With DFT-r2SCAN, we obtain for BaSrTe$_{3}$Zn (Pnma, No. 62) a V/N of 36.1 A^3/atom.
With DFT-r2SCAN, we obtain for anti-La2O3-type magnesium nitride a V/N of 11.4 A^3/atom.
Calculations on the MoTa(110) surface (Imma, No. 74) with DFT-r2SCAN yield a WF of 3.98 eV.
With DFT-r2SCAN, we obtain for Cs$_{4}$F$_{10}$Mg$_{3}$ (Cmce, No. 64) a density of 4.34 g/cc and a cohesive energy per atom of 4.42 eV/atom.